{"compound": "Zn3BeSe4", "space_group": "P-43m", "system": "Se on Zn's site", "method": "HSE06", "remark": "further charges may be stable", "(2+/1+) double donor level above the valence band [eV]": 0.23, "(2+/1+) double donor level below the conduction band [eV]": 2.76, "(1+/0) donor level above the valence band [eV]": 0.64, "(1+/0) donor level below the conduction band [eV]": 2.35, "(0/2−) transition level above the valence band [eV]": 1.94, "(0/2−) transition level below the conduction band [eV]": 1.05}
{"compound": "Ag2GaBS4", "space_group": "I-4", "system": "point defect V_B", "method": "r²SCAN with HSE06 band edges", "(2+/1+) double donor level above the valence band [eV]": 0.16, "(2+/1+) double donor level below the conduction band [eV]": 2.66, "(1+/1−) transition level above the valence band [eV]": 0.70, "(1+/1−) transition level below the conduction band [eV]": 2.12, "(1−/3−) transition level above the valence band [eV]": 1.38, "(1−/3−) transition level below the conduction band [eV]": 1.44}
{"compound": "ordered In0.25Al0.75P", "space_group": "P-43m", "system": "point defect V_P", "method": "r²SCAN with HSE06 band edges", "(1−/2−) double acceptor level above the valence band [eV]": 2.35, "(1−/2−) double acceptor level below the conduction band [eV]": 0.06}
{"compound": "Cu2CdGeTe3S", "space_group": "Cm", "system": "point defect F_Te, 2a (0.63, 0, 0.19)", "method": "r²SCAN+rVV10 with HSE06 band edges", "(1+/1−) transition level above the valence band [eV]": 0.46, "(1+/1−) transition level below the conduction band [eV]": 0.29}
{"compound": "sinoite (disilicon dinitride oxide)", "system": "Al_Si-O_N associate", "method": "PBE0", "remark": "the host may rearrange around Al_Si–O_N(-2)", "(0/2−) transition level above the valence band [eV]": 5.88}
{"compound": "indium monoarsenide (InAs)", "system": "point defect Zr_In", "method": "DD-RSH-CAM", "remark": "further charges may be stable", "(1+/0) donor level above the valence band [eV]": 0.47, "(1+/0) donor level below the conduction band [eV]": 0.00}
{"compound": "cadmium carbodiimide (CdCN2)", "space_group": "R-3m", "system": "point defect Cd_i", "method": "r²SCAN with HSE06 band edges", "remark": "further charges may be stable", "(2+/0) transition level above the valence band [eV]": 1.05, "(2+/0) transition level below the conduction band [eV]": 2.58}
{"compound": "BT4 (BaTi4O9)", "space_group": "Pmmn", "system": "point defect K_Ba", "method": "DD-RSH-CAM", "(3+/2+) triple donor level above the valence band [eV]": 0.34, "(3+/2+) triple donor level below the conduction band [eV]": 5.34}
{"compound": "ordered InAs0.25P0.75", "space_group": "Amm2", "system": "point defect S_P, 4d site at (0, 0.25, 0.62)", "method": "DD-RSH-CAM", "(1+/0) donor level above the valence band [eV]": 1.14, "(1+/0) donor level below the conduction band [eV]": 0.00}
{"compound": "baddeleyite (zirconium oxide)", "system": "Hf_Zr-Mg_Zr associate", "method": "r2SCAN", "(0/2−) transition level above the valence band [eV]": 0.55}
{"compound": "Ag2MgSiSe3S", "space_group": "Cm", "system": "S vacancy", "method": "DD-RSH-CAM", "(2+/0) transition level above the valence band [eV]": 0.83, "(2+/0) transition level below the conduction band [eV]": 1.60, "(0/1−) acceptor level above the valence band [eV]": 1.95, "(0/1−) acceptor level below the conduction band [eV]": 0.48}
{"compound": "Nb2MoO8", "space_group": "P1", "system": "point defect W_Nb, 1a (0, 0, 0)", "method": "HSE06", "remark": "further charges may be stable", "(1+/0) donor level above the valence band [eV]": 2.88, "(1+/0) donor level below the conduction band [eV]": 0.41}
{"compound": "Ta2FePtSn2", "space_group": "I-42d", "system": "point defect In_Sn", "method": "r²SCAN with HSE06 band edges", "(0/1−) acceptor level above the valence band [eV]": 0.10, "(0/1−) acceptor level below the conduction band [eV]": 1.30}
{"compound": "SrCaNF", "space_group": "R3m", "system": "point defect V_N", "method": "DD-RSH-CAM", "remark": "further charges may be stable", "(3+/2+) triple donor level above the valence band [eV]": 0.79, "(3+/2+) triple donor level below the conduction band [eV]": 2.92, "(2+/1+) double donor level above the valence band [eV]": 1.97, "(2+/1+) double donor level below the conduction band [eV]": 1.74, "(1+/0) donor level above the valence band [eV]": 3.70, "(1+/0) donor level below the conduction band [eV]": 0.02}
{"compound": "HgIn4As4Se", "space_group": "R3m", "system": "point defect F_Se", "method": "r²SCAN+rVV10 with HSE06 band edges", "(1+/0) donor level above the valence band [eV]": 0.30, "(1+/0) donor level below the conduction band [eV]": 0.00}
{"compound": "sodium ditellurite (Na2Te2O5)", "space_group": "C2/c", "system": "point defect F_O, Wyckoff position 8f (0.15, 0.5, 0.25)", "method": "HSE06", "(1+/1−) transition level above the valence band [eV]": 2.79, "(1+/1−) transition level below the conduction band [eV]": 1.29}
{"compound": "Cu2AlBS4", "space_group": "I-4", "system": "point defect Ni_Cu, on the 2c site with fractional coordinates (0, 0.5, 0.25)", "method": "DD-RSH-CAM", "(1+/0) donor level above the valence band [eV]": 1.75, "(1+/0) donor level below the conduction band [eV]": 1.83}
{"compound": "ordered CuGaTe0.5S1.5", "space_group": "C2", "system": "point defect Mg_Ga", "method": "r²SCAN with HSE06 band edges", "(0/1−) acceptor level above the valence band [eV]": 0.05, "(0/1−) acceptor level below the conduction band [eV]": 1.72}
{"compound": "NaBH4", "space_group": "P42/nmc", "system": "interstitial H", "method": "r²SCAN with HSE06 band edges", "(1+/1−) transition level above the valence band [eV]": 4.19, "(1+/1−) transition level below the conduction band [eV]": 3.42}
{"compound": "Bi4V2O11", "space_group": "P-1", "system": "point defect N_O, 1a (0, 0, 0)", "method": "r²SCAN with HSE06 band edges", "(3+/2+) triple donor level above the valence band [eV]": 0.24, "(3+/2+) triple donor level below the conduction band [eV]": 3.06}
{"compound": "orthorhombic zinc germanium dinitride", "space_group": "Pna21", "system": "point defect N_i", "method": "r²SCAN with HSE06 band edges", "(2+/1+) double donor level above the valence band [eV]": 0.94, "(2+/1+) double donor level below the conduction band [eV]": 2.31, "(1+/0) donor level above the valence band [eV]": 1.64, "(1+/0) donor level below the conduction band [eV]": 1.61, "(0/1−) acceptor level above the valence band [eV]": 2.73, "(0/1−) acceptor level below the conduction band [eV]": 0.52}
{"compound": "ordered Hf0.5Ti0.5O2", "space_group": "P-1", "system": "point defect Hf_i", "method": "DD-RSH-CAM", "(4+/3+) transition level above the valence band [eV]": 3.46, "(4+/3+) transition level below the conduction band [eV]": 2.59, "(3+/2+) triple donor level above the valence band [eV]": 5.34, "(3+/2+) triple donor level below the conduction band [eV]": 0.72}
{"compound": "tetragonal yttrium orthotantalate", "space_group": "I41/a", "system": "point defect Ta_i", "method": "HSE06", "remark": "further charges may be stable", "(5+/4+) transition level above the valence band [eV]": 2.85, "(5+/4+) transition level below the conduction band [eV]": 3.21, "(4+/3+) transition level above the valence band [eV]": 3.07, "(4+/3+) transition level below the conduction band [eV]": 2.98, "(3+/1+) transition level above the valence band [eV]": 3.88, "(3+/1+) transition level below the conduction band [eV]": 2.17}
{"compound": "stannite-type Cu2HgSnTe4", "system": "point defect V_Sn", "method": "r²SCAN+rVV10 with HSE06 band edges", "remark": "further charges may be stable", "(2+/0) transition level above the valence band [eV]": 0.16, "(2+/0) transition level below the conduction band [eV]": 0.23}